Calculated properties

* wurtzite GaN in P63mc, -1.5% biaxial strain in the (11-20) plane: PBE+D3(BJ) energy relative to the unstrained structure 6.419 meV per atom, average in-plane stress (tensile positive) -5.666 GPa
* Ti₃AlN in Pm-3m, +1.5% (001) biaxial strain, out-of-plane dimension fixed: r²SCAN energy relative to the unstrained structure 6.478 meV per atom, average in-plane stress (tensile positive) 4.877 GPa
* Cu₃Ag₃Sn₂ in Pmm2, biaxial ε∥ = -1%, (001) plane: PET-OMAD-S (machine-learned potential) energy relative to the unstrained structure 1.075 meV per atom, average in-plane stress (tensile positive) -1.337 GPa
* Mn2Pd3Ag3 in I4mm, +1.5% uniaxial strain along [001]: SevenNet-l3i5 (machine-learned potential) energy relative to the unstrained structure 0.817 meV per atom, uniaxial stress σ (positive in tension) 1.121 GPa
* Na₂OsO₄ in P-62m, -3.6% (0001) biaxial strain, out-of-plane dimension fixed: MACE-MPA-0 (machine-learned potential) energy relative to the unstrained structure 14.47 meV per atom, average in-plane stress (tensile positive) -5.575 GPa
* high quartz (silica), uniaxial strain ε = +4.5% along [1-100]: PET-OMat-S (machine-learned potential) energy relative to the unstrained structure 11.38 meV per atom, uniaxial stress σ (positive in tension) 5.941 GPa
* NbGeSb in P4/nmm, uniaxial strain ε = +3% along [110]: SevenNet-0 (machine-learned potential) energy relative to the unstrained structure 9.589 meV per atom, uniaxial stress σ (positive in tension) 5.132 GPa
* PtPd4 in R-3m, +2% uniaxial strain along [0001], other dimensions held: EAM (force field) energy relative to the unstrained structure 5.102 meV per atom, uniaxial stress σ (positive in tension) 5.333 GPa
* TaSi₂C₃ in P3m1, uniaxial strain ε = +3% along [0001]: PET-OMAD-S (machine-learned potential) energy relative to the unstrained structure 11.80 meV per atom, uniaxial stress σ (positive in tension) 10.86 GPa
* titanium dioxide (anatase), uniaxial strain ε = -0.5% along [110]: PBE energy relative to the unstrained structure 0.157 meV per atom, uniaxial stress σ (positive in tension) -0.807 GPa
* SnGe₂SeTe₂ in P3m1, applied [0001]–[1-100] shear of +5.4%: PET-OMat-S (machine-learned potential) energy relative to the unstrained structure 5.233 meV per atom, shear stress component 1.066 GPa
* InGa3As2Sb2 in Pm, +2.25% shear strain between [001] and [010]: SevenNet-0 (machine-learned potential) energy relative to the unstrained structure 0.808 meV per atom, shear stress component 0.407 GPa